compound	space group	case	method	remark	result
VMoSe$_4$	P-6m2, no. 187	-	rVV10	-	volume per atom 21.3 Å^3/atom
ordered Cs$_{0.5}$K$_{0.5}$HS	Pm, no. 6	-	DFT-PBEsol	-	volume per atom 26.5 Å^3/atom
In$_5$N$_2$PAs$_2$	R3m, no. 160	-	PET-OMAD-S (machine-learned potential)	-	G$_{Hill}$ 25.59 GPa; Young's modulus (Voigt–Reuss–Hill average) 68.64 GPa; elastic stiffness constant C$_{11}$ 105.9 GPa; elastic stiffness constant C$_{12}$ 52.64 GPa; elastic stiffness constant C$_{13}$ 47.89 GPa; elastic stiffness constant C$_{33}$ 142.7 GPa
LuTaO4	Cmcm	-	MVS	-	theoretical lowest direct bandgap 5.401 eV
Ca$_3$PBr$_3$	Pm-3m, no. 221	-	r²SCAN+D3(BJ)	-	volume per atom 28.3 Å^3/atom
Sc$_3$Bi$_2$Se	Immm, no. 71	-	DFT-HSE06	-	lowest zone-center optical phonon frequency (negative if imaginary) 49.88 cm⁻¹
ZrWS$_2$Te$_2$	P3m1, no. 156	under an applied pressure of 6 GPa	rVV10	-	lowest zone-center optical phonon frequency (negative if imaginary) 32.28 cm⁻¹
Nb4S7Se	Cm	-	rVV10	-	lowest zone-center optical phonon frequency (negative if imaginary) 18.07 cm⁻¹
ordered K$_{0.5}$Na$_{0.5}$TlI$_2$	P2/m, no. 10	+3% axial strain in the [100] direction	G0W0+BSE	-	index of refraction n at a wavelength of 589 nm accounting for electron-hole attraction 2.195
IrCuAl4	R-3m	-	DFT-r2SCAN	-	ρ$_{calc}$ 6.163 g/cc; average nearest-neighbor distance ⟨d$_{NN}$⟩ 2.511 Å; unit-cell parameter a 4.097 Å; c-axis lattice parameter 20.23 Å; mean distance between the iridium site and the 8 closest atoms 2.519 Å
KMg$_2$Cd$_2$P$_3$	R-3m, no. 166	-	DFT-PBEsol	-	elastic stiffness constant C$_{13}$ 16.33 GPa; elastic stiffness constant C$_{33}$ 60.95 GPa; elastic stiffness constant C$_{44}$ 23.08 GPa; Voigt-Reuss-Hill Poisson ratio ν$_{VRH}$ 0.233; longitudinal wave speed c$_L$ in a polycrystal 4.741 km/s; speed of sound (shear waves, polycrystal) 2.799 km/s
In2Al2NSb3	Pmm2	-	DFT-r2SCAN	-	volume per atom 25.8 Å^3/atom
PbZn$_4$Se$_3$Te$_2$	R3m, no. 160	-	DFT-PBEsol	-	ΔH$_f$ -0.45 eV per atom
YInSc$_2$Te$_2$	P4mm, no. 99	-	vdW-DF2	-	average DOS within approximately ±0.4 eV of the Fermi level 0.981 states/eV per atom
MnPt$_2$Ni$_2$	C2/m, no. 12	-	DFT-PBEsol	not the ground state	longitudinal wave speed c$_L$ in a polycrystal 4.681 km/s; speed of sound (shear waves, polycrystal) 2.390 km/s; Debye temperature from elastic constants 340.8 K
Rb$_2$LiIrCl$_6$	I4/m, no. 87	-	DFT-r2SCAN	doubtful; without LO-TO splitting	highest optical phonon frequency at Γ 334 cm⁻¹
In$_5$AlP$_6$	P3m1, no. 156	-	DFT-r2SCAN	-	effective mass of electrons 0.11 m0
Au$_3$AsSe$_4$	I-42m, no. 121	-	DFT-PBEsol	-	Debye temperature from elastic constants 138.6 K
NbSSe	P3m1, no. 156	-	r²SCAN+D3(BJ)	-	lowest zone-center optical phonon frequency (negative if imaginary) 13.25 cm⁻¹
PdNi$_2$Ga	P4/mmm, no. 123	-	DFT-r2SCAN	-	unit-cell parameter a 3.649 Å; c-axis lattice parameter 3.711 Å; ρ$_{calc}$ 9.864 g/cc; average nearest-neighbor distance ⟨d$_{NN}$⟩ 2.580 Å; shortest Ga–neighbor distance in the first coordination shell 2.580 Å; longest Ga–neighbour distance in the first coordination sphere 2.602 Å
CaBeSbH	P3m1, no. 156	-	DFT-PBEsol	-	effective mass of electrons 0.52 m0
MgZn2S3	I-4m2	at 1 GPa	PBEsol+D3	-	volume per atom 19.5 Å^3/atom
TaW$_2$MoAs$_4$	Pmm2, no. 25	lattice parameters set to TaW$_2$MoP$_4$ values	DFT-r2SCAN	-	bulk resistivity at room temperature 16.8 uOhm cm
Hg3ZnS3Te	Pm	-	SevenNet-0 (machine-learned potential)	-	volume per atom 27.7 Å^3/atom
Ge$_3$Si$_4$	R-3m, no. 166	-	DFT-r2SCAN	-	theoretical lowest direct bandgap 1.302 eV
LaInSe$_3$	Pnma, no. 62	-	DFT-PBEsol	-	ΔH$_f$ -1.23 eV per atom
ordered TiPtGe$_{0.5}$Si$_{0.5}$	R3m, no. 160	-	DFT-PBEsol	without LO-TO splitting	highest optical phonon frequency at Γ 325 cm⁻¹
Li$_2$Ba$_2$ZrSe$_3$S$_2$	C2/m, no. 12	-	DFT-r2SCAN	-	effective mass of electrons 0.58 m0
Rh3ZnGa2	P4/mmm	-	PET-OMat-S (machine-learned potential)	-	volume per atom 13.9 Å^3/atom
GaSiIO6	P312	-	DFT-PBEsol	-	volume per atom 10.0 Å^3/atom
LaYSeP	R3m	-	DFT-PBEsol	-	bulk resistivity at room temperature 17.7 uOhm cm
Cr$_3$Co$_4$Ge$_2$	P-3m1, no. 164	-	PET-OMat-S (machine-learned potential)	-	volume per atom 11.9 Å^3/atom